bare m-HfO₂(001) in a rearranged geometry after 1:2 exchange of oxygen for bromine at 2.8 O sites/nm², removal of one surface atom as HfBr4(g), 1.05 nm² slab cell | RPBE//r2SCAN+rVV10 (remark: not checked against measurements; a rebuilt layer, which a real surface needn't reach; an upper bound) | E_rem, lowest value among the sites found, any ligands sourced from the surface: 1.52 eV
dissociative electron attachment to gas-phase SeOF₄ yielding F⁻ and SeOF₃ | ωB97M-V//ωB97X-D3(BJ) (remark: not checked against measurements) | thermochemical reaction threshold ΔE(0 K): -0.32 eV
MFM capacitor at 0 V (ferroelectric: Pca21 Hf₀.₅Zr₀.₅O₂ (001), both electrodes: Si-terminated CoSi₂ (001)), 12 cation planes thick, ordered alloy, fluorite-type CoSi2 strained to fit the film, abrupt single-domain model, polarization counted from cubic fluorite, planes counted from the interface that the polarization points away from | r2SCAN+rVV10 (remark: not checked against measurements; the electrode is strained by up to 5.1%) | polar cation–anion offset (out of plane, cation plane no. 2): 0.29 Å | polar cation–anion offset (out of plane, cation plane no. 3): 0.29 Å | polar cation–anion offset (out of plane, cation plane no. 4): 0.29 Å | polar cation–anion offset (out of plane, cation plane no. 5): 0.29 Å | polar cation–anion offset (out of plane, cation plane no. 6): 0.29 Å | polar cation–anion offset (out of plane, cation plane no. 7): 0.29 Å
BiZr [#63], crystal structure from r²SCAN, cell edges a, b, c in order of increasing length | r2SCAN | ρ₀λ product along a (constant mean free path approximation): 31.7 ×10⁻¹⁶ Ω m² | resistivity–mean free path product for transport along b, constant-λ approximation: 39.5 ×10⁻¹⁶ Ω m² | c-axis ρ₀λ figure of merit in the constant-mean-free-path approximation: 25.0 ×10⁻¹⁶ Ω m² | constant-mean-free-path ρλ (harmonic mean over the three principal axes): 31.0 ×10⁻¹⁶ Ω m²
InGaZnO₄ in a low-density amorphous state at 5.24 g/cm³, O atom (bonded to 2 In and 2 Zn; 3.39 Å from the defect) at an O vacancy (charge 0; the missing O was bonded to 1 In, 1 Ga and 1 Zn; nearest metals Ga at 1.4 Å, Zn at 1.8 Å, In at 2.2 Å, Zn at 3.0 Å and In at 3.5 Å) | LAK on r2SCAN geometries (remark: such values missed their lab check; a learned potential made the glass; the sign means little, as η is near 1) | ¹⁷O quadrupole coupling constant (C_Q): 3.05 MHz
conversion of adsorbed AlH₃F and adsorbed RuF₄ into adsorbed RuHF₄ and adsorbed AlH₂F on Al-terminated RuAl(100) | r2SCAN+rVV10//rev-vdW-DF2 (remark: the same calculation in rev-vdW-DF2 missed its lab check; the barrier may be too low, as DFT didn't follow the whole path) | activation barrier from reactants adsorbed at infinite separation: 1.94 eV
Cu_i in a-Si:H ([H] = 10 at.%), defect charge -1, EF at mid-gap, mean over cells (lowest-energy site in each) | r2SCAN+rVV10 on r2SCAN geometries (remark: not checked against measurements; a learned potential made the glass; the glass settled further in some cells) | formation energy in the Cu-rich limit (bulk Cu reference): 0.29 eV | incorporation energy relative to an isolated Cu atom: -3.85 eV
gas-phase reaction MoOF4 + Si(NH2)4 → Mo(OSi(NH2)3)(NH2)F4, second reactant: a molecular model of an amino group; surface modeled: silicon nitride | PBE0-D3(BJ)//ωB97X-D3(BJ) (ωB97X-V for some structures) (remark: not checked against measurements; part of the path wasn't followed, so the barrier may be higher) | activation enthalpy ΔH‡ at 298 K for the singlet pathway from isolated reactants: 60.0 kJ mol⁻¹
In in place of one Si atom 3.1 Å below the Si-terminated PtSi(011) surface, axes b < a < c | r2SCAN+rVV10 on rescaled rev-vdW-DF2 geometries (remark: the same calculation in rev-vdW-DF2 missed its lab check on pure metals) | substitutional incorporation energy (In source: gaseous InH₃ minus 3/2 H₂, Si sink: crystalline Si): -1.55 eV | E_segr from a like site at 5.1 Å depth to this site (negative if exothermic): -0.04 eV
substitutional N on an O site with added H near the amorphous HfO₂/amorphous InGaZn₄O₇ interface, depth in a-InGaZn₄O₇ = 6.7 Å, relative to interface 1 | r2SCAN (remark: one site in one model; includes a wider rearrangement of the stack; the passivant doesn't stay bonded at the defect; its depth differs with its charge; not checked against measurements) | Eb (positive if bound) vs. interstitial H 5.8 Å into amorphous InGaZn₄O₇, EF at the valence band maximum of amorphous InGaZn₄O₇: 0.47 eV
Sc(SH) → Sc + SH (gas phase) | PBE0-D3(BJ)//ωB97X-D3(BJ) (remark: not checked against measurements; a ground state's spin is unsure) | ΔE_diss(0 K): 3.36 eV
MFM capacitor at 0 V (ferroelectric: Pca21 HfO₂ (001), both electrodes: Si-terminated MoSi₂ (001)), 8 cation planes thick, tetragonal MoSi2 strained to fit the film, abrupt single-domain model, polarization counted from cubic fluorite | RPBE on r2SCAN+rVV10 geometries (remark: the same calculation in HSE06 missed its lab check) | electron Schottky barrier height with polarization pointing away from the interface: 1.78 eV | electron Schottky barrier height with polarization pointing toward the interface: 2.43 eV | depth of the valence-band maximum below the electrode Fermi level (P away from the interface): 2.85 eV | hole barrier Φh at the interface with positive bound polarization charge: 2.20 eV
an O vacancy near the interface of amorphous SiO2 on amorphous InGaZnO4, 2.2 Å into the amorphous InGaZnO4 from interface 1, total charge +2, reaction: H in the O vacancy + H on a nearby anion → the vacancy + H2 | HSE06 + transition-state theory with a kT/h prefactor (remark: one path at one site in one model; not checked against measurements) | log10 of the forward rate constant (s⁻¹) from the ZPE-corrected barrier at 125 °C: 0.8 | log10 of the forward rate constant (s⁻¹) from the ZPE-corrected barrier at 400 °C: 6.0 | log10 kr (s⁻¹, ZPE-corrected, T = 125 °C): 7.9 | log10 kr (s⁻¹, ZPE-corrected, T = 400 °C): 10.2
wurtzite aluminum nitride [#186], nearest-neighbor V_{N}–V_{Al} pair, charge +1, spin 1/2, about C1 symmetry, nucleus: Al with 4 N at 1.87 to 1.90 Å, 1.87 Å from the atom with the most spin | HSE06 (remark: the isotropic part lacks core polarization) | principal ²⁷Al hyperfine coupling of smallest magnitude: -26.4 MHz | ²⁷Al principal hyperfine constant Aii (middle in magnitude): -29.0 MHz | principal ²⁷Al hyperfine coupling of largest magnitude: -29.5 MHz
Al₂O₃ on In₃GaZn₂O₈ (both amorphous), O vacancy (charge +2; 0.1 Å into the amorphous In3GaZn2O8 from the interface; nearest its centre are O at 1.6 Å, O at 1.7 Å and Ga at 1.9 Å) in a stack | PBEsol on HSE06 geometries (remark: atoms' shifts narrowly missed their lab check; one small model of the interface; includes a wider rearrangement of the stack; atoms move off their sites) | initial-state shift in the 1s binding energy of one oxygen atom caused by the defect centered 2.7 Å away: 0.25 eV | defect-induced initial-state O 1s binding-energy shift for one atom 2.9 Å from the defect center (lower-valued of 2 site types at that distance): -0.01 eV | initial-state O 1s BE shift due to the defect for the atom with the higher of 2 distinct values 2.9 Å from its center: 0.91 eV | initial-state shift in the 1s binding energy of one oxygen atom caused by the defect centered 3.1 Å away: 0.25 eV | initial-state shift in the 2p binding energy of one aluminum atom caused by the defect centered 3.3 Å away: 0.49 eV | initial-state shift in the 1s binding energy of one oxygen atom caused by the defect centered 3.4 Å away: -0.33 eV
surface dissociation step CH₃CCHCCH₂* + * → CH₃CCHCCH* + H* on Al/Co-terminated CoAl(110) | RPBE//rev-vdW-DF2 | transition-state energy relative to the adsorbed reactant: 0.27 eV
thermal ALD of iridium films on the Ir(111) substrate from the amidinate [Ir(Me-amd)(CO)₂] with consecutive O₂ and CH₃OH steps, doses: 10 Pa for 2 s then 100 Pa for 10 s then 100 Pa for 10 s, with 5 s purges, Me-amd: N,N'-dimethylacetamidinate | a mean-field microkinetic model on r2SCAN+rVV10//rev-vdW-DF2 (worse than guessing on published processes) (remark: this model missed its lab check; the model has no sink for the precursor's carbon, so any that stays limits growth; self-limited growth) | net Ir deposition per ALD cycle at 300 °C: 6.2 atoms/nm²
gaseous Co(OAc)2, name: bis(acetato)cobalt | B2GP-PLYP-D3(BJ)//ωB97X-D3(BJ) (remark: not checked against measurements; spin-contaminated) | adiabatic EA with rearrangement of the anion: 0.99 eV | vertical detachment energy of the rearranged anion: 2.18 eV
a-InZnO (In:Zn = 2:1), O atom (bonded to 2 In and 1 Zn; 2.92 Å from the defect) at interstitial H (charge -1; as a hydroxyl; nearest metals In at 2.5 Å, In at 2.8 Å, In at 2.8 Å, In at 3.1 Å and In at 3.4 Å) | r2SCAN (remark: not checked against measurements; a learned potential made the glass; metals trap two of the electrons, and in HSE06 such forms are almost never as stable as charge +1; includes a lasting rearrangement of the glass; without the cell's charged background, about 0.2 eV higher per unit of positive charge; with the core hole its sign may differ) | initial-state O 1s core-level binding energy shift relative to the O average in the defect-free film: -0.23 eV | O 1s binding energy shift without final-state effects, relative to the same atom in the absence of the defect: -0.34 eV
elementary step *RuCl₄ + *SiCl₃ → *RuCl₃ + *SiCl₄ on the Ru–Si-terminated RuSi(110) surface (CsCl structure) | harmonic transition-state theory on optB88-vdW//rev-vdW-DF2 (remark: the same calculation in rev-vdW-DF2 missed its lab check on barriers; the barrier may be too low, as DFT didn't follow the whole path; only an estimate, as no saddle converged) | lg(kf/s⁻¹) at 200 °C, site-normalised, unit coverages: -1.1 | lg(kf/s⁻¹) at 300 °C, site-normalised, unit coverages: 1.4 | lg(kf/s⁻¹) at 400 °C, site-normalised, unit coverages: 3.1 | log10 of the reverse rate coefficient in s⁻¹ per surface site at 300 °C, for unit coverages of the reacting species: 9.5
a-InZnO (In:Zn = 1:1), O atom (bonded to 2 In and 2 Zn; 2.69 Å from the defect) at an O vacancy holding one H (charge -1; as H on metal; the missing O was bonded to 4 In; nearest metals In at 1.9 Å, In at 2.1 Å, In at 2.3 Å, In at 2.6 Å and Zn at 3.1 Å) | r2SCAN (remark: not checked against measurements; a learned potential made the glass; it may ionize in a larger cell; metals trap two of the electrons, and in HSE06 such forms are almost never as stable as charge +1; without the cell's charged background, about 0.2 eV higher per unit of positive charge; with the core hole its sign may differ) | initial-state O 1s core-level binding energy shift relative to the O average in the defect-free film: 0.21 eV | O 1s binding energy shift without final-state effects, relative to the same atom in the absence of the defect: -0.21 eV
the aqueous equilibrium [YF2(H2O)6]⁺ + F⁻ ⇌ [YF3(H2O)4] + 2 H2O | r2SCAN-D4/SMD//B3LYP-D4 with no outer waters (remark: the same calculation in ωB97M-V/SMD missed its lab check; the method's mean absolute error on like measurements is 8.8 log units) | lg K for complex formation at 25 °C: 15.7
splitting of surface-bound HCl into adsorbed chlorine and hydrogen atoms on Si-terminated tetragonal WSi₂(112) | harmonic transition-state theory on r2SCAN+rVV10//rev-vdW-DF2 (remark: the same calculation in rev-vdW-DF2 missed its lab check on barriers) | log10 of the rate constant of the forward reaction in s⁻¹ at 200 °C: 10.1 | log10 of the rate constant of the forward reaction in s⁻¹ at 300 °C: 10.4 | log10 of the rate constant of the forward reaction in s⁻¹ at 400 °C: 10.6 | log10 of the reverse rate coefficient in s⁻¹ per surface site at 300 °C, for unit coverages of the reacting species: -6.3 | log10 of the reactive uptake coefficient per gas-surface collision at T = 300 °C: -1.4
cobalt disilicide (CoSi₂) [#225], unsupported (111) film with a thickness of 3.07 nm, made, 30 atomic layers, Si termination top and bottom, bulk-truncated d12(Si–Co) = 0.77 Å, ordered F adatoms (8.2 nm⁻²) on the top face only, 300 K, I ∥ [101̄] | PBEsol on rescaled r2SCAN geometries (remark: not checked against measurements) | ballistic electrical conductance per unit transverse length: 27.7 G₀/nm | area-normalized ballistic conductance: 0.700 ×10¹⁵ S/m² | ballistic G/A as a fraction of the bulk value: 0.871 | conductivity relative to bulk at the same constant relaxation time: 0.704 | G_bal/G_bal,clean along the same crystal direction: 0.926
Al(CH₃)₂Cl₂ + Rh(CO)₂ → Rh(CH₃)(CO)₂ + Al(CH₃)Cl₂ reaction with all species adsorbed on Al/Rh-terminated RhAl(110) | harmonic transition-state theory on rev-vdW-DF2 (remark: this method missed its lab check on barriers; the saddle is only one stage's, and another may be higher; DFT didn't follow the whole path; the saddle is mainly another motion than the bond's breaking) | lg(kf/s⁻¹) at 200 °C, site-normalised, unit coverages: 2.5 | lg(kf/s⁻¹) at 300 °C, site-normalised, unit coverages: 4.0 | lg(kf/s⁻¹) at 400 °C, site-normalised, unit coverages: 5.0 | log10 of the reverse rate coefficient in s⁻¹ per surface site at 300 °C, for unit coverages of the reacting species: 3.0
amorphous In-Ga-Zn oxide (In:Ga:Zn = 3:2:1), O atom (bonded to 2 In and 1 Ga at 1.86 to 2.11 Å) (the lower in coupling of 2 such), defect-free, quenched sample 2 | r2SCAN (remark: such values missed their lab check; a learned potential made the glass) | ¹⁷O quadrupole coupling constant (C_Q): 5.23 MHz | ηQ: 0.49
gaseous TaCl4(NH2), name: amidotetrachlorotantalum | ωB97M-V//ωB97X-D3(BJ) | cation energy change on optimisation from the neutral molecule's geometry: -1.15 eV | anion relaxation energy (E_relaxed − E_neutral geometry): -0.27 eV
P_Si defect 4.5 Å beneath the Mo/Si-terminated tetragonal MoSi₂(110) surface | BEEF-vdW on rescaled rev-vdW-DF2 geometries (remark: the same calculation in rev-vdW-DF2 missed its lab check on pure metals) | substitutional incorporation energy (P source: gaseous PH₃ minus 3/2 H₂, Si sink: crystalline Si): 0.02 eV
reaction Mo(acac)* + H* → Mo* + Hacac* on Mo(321), Hacac: acetylacetone (enol), acac: acetylacetonate | harmonic transition-state theory on r2SCAN+rVV10//rev-vdW-DF2 (remark: the same calculation in rev-vdW-DF2 missed its lab check on barriers; a much lower path may exist; only an estimate, as no saddle converged) | lg(kf/s⁻¹) at 200 °C, site-normalised, unit coverages: -17.7 | lg(kf/s⁻¹) at 300 °C, site-normalised, unit coverages: -12.0 | lg(kf/s⁻¹) at 400 °C, site-normalised, unit coverages: -8.1 | log10 of the reverse rate coefficient in s⁻¹ per surface site at 300 °C, for unit coverages of the reacting species: 1.3
otherwise H-covered Si(001)-2×1, reaction Si2H6(g) → SiH3* + SiH3* (dissociative adsorption) at neighbouring atoms of two dimers in one row (bare Ge and bare Ge), 2.36 nm² cell | transition-state theory on rev-vdW-DF2//r2SCAN+rVV10 (remark: r2SCAN+rVV10 missed its lab check on barriers) | log10 k (s⁻¹) for barrier crossing from the adsorbed state, 800 °C: 10.3 | log10 k (s⁻¹) for barrier crossing from the adsorbed state, 1000 °C: 10.4
silicon nitride wet-etch step in which aqueous HF with HCl breaks the Si-N bond of the model cluster Si(NHSiH₃)₂F-NHSiH₃, microsolvated by 3 additional H2O, c(preassociated etchant) = 1 mol/L, associative path | r2SCAN-D4/SMD//B3LYP-D4 (remark: this method missed its lab check; the change with temperature is unreliable; ωB97M-V's Si-N barriers are far below those from measured etch rates) | log10 of the pseudo-first-order Eyring rate constant per bond in s⁻¹ at 80 °C and 1 mol/L preassociated etchant: 6.4
gas-phase dissociative ionization e⁻ + SnMe2F2 → SnMe2F + F⁺ + 2 e⁻ | CCSD(T)//ωB97X-D3(BJ) (remark: not checked against measurements) | thermochemical reaction threshold ΔE(0 K): 22.61 eV